Computed values

According to HISS, Si-site B (B_Si) in zircon-type hafnium orthosilicate (spin magnetic moments of 2 and 1 μB in charge states +1 and 0, respectively) (remark: the same atoms are lower as another defect; the carrier changes its orbital on the way; such barriers missed their lab check, and real ones can be far lower) has a Marcus barrier for valence-band hole capture by the 0 charge state of 0.02 eV. At the r²SCAN level, an O atom (bonded to 3 Ga; to 3 Ga and 1 Zn without the defect; 2.96 Å from the defect) at interstitial H (charge +1; as a hydroxyl; nearest metals Ga at 2.3 Å, Ga at 2.4 Å, Ga at 2.6 Å, Ga at 3.3 Å and Ga at 3.3 Å) in amorphous GaZnO_x (Ga/Zn = 2/1) (remark: not checked against measurements; a learned potential made the glass; without the cell's charged background, about 0.2 eV higher per unit of positive charge; with the core hole its sign may differ) shows an initial-state O 1s core-level binding energy shift relative to the O average in the defect-free film of 0.34 eV and an initial-state O 1s core-level binding energy shift relative to the same atom in the defect-free structure of 0.10 eV. According to r2SCAN-D4//ωB97X-D3(BJ), the gas-phase protolysis RuCl4 + CH3CH(CH3)OH → Ru(CH3CH(CH3)O)Cl3 + HCl (remark: the same calculation in ωB97M-V missed its lab check on transition metals' reaction enthalpies; a ground state's spin is unsure) has an enthalpy of reaction at 298 K of 7.4 kJ/mol. At the r²SCAN level, a Zn atom (bonded to 4 O; 3.76 Å from the defect) at an O vacancy (charge 0; the missing O was bonded to 1 In and 3 Zn; nearest metals Zn at 1.5 Å, Zn at 1.5 Å, In at 2.1 Å, Zn at 2.5 Å and Zn at 3.0 Å) in amorphous In-Zn oxide (In:Zn = 1:3) (remark: not checked against measurements; a learned potential made the glass; it may ionize in a larger cell; with the core hole its sign may differ) shows an initial-state Zn 1s core-level binding energy shift relative to the Zn average in the defect-free film of -0.35 eV and an initial-state Zn 1s core-level binding energy shift relative to the same atom in the defect-free structure of -0.03 eV.